We ran SevenNet-l3i5 (machine-learned potential) on SrMg4Zr [#187] and found that its lowest optical phonon at the zone centre (negative if imaginary) is 69.18 cm⁻¹. When ZB GaAs ((001) in-plane biaxial strain of -0.8%) is calculated with GLLB-SC, the hole mass (harmonic mean over directions) is 0.076 m_e. In experiments on unstrained GaAs (zincblende, F-43m), the hole mass is 0.45 m_e. When NbOS [#65] is calculated with SevenNet-0 (machine-learned potential) (remark: without LO-TO splitting), the highest zone-center phonon frequency is 496 cm⁻¹. When ZnGeN2 [#160] is calculated with DFT-PBE, the shear modulus (Hill average) is 73.46 GPa, the Young's modulus (Hill average) is 187.8 GPa, the elastic constant C11 is 253.9 GPa, the elastic constant C12 is 103.5 GPa, the elastic constant C13 is 67.55 GPa and the elastic constant C33 is 285.6 GPa.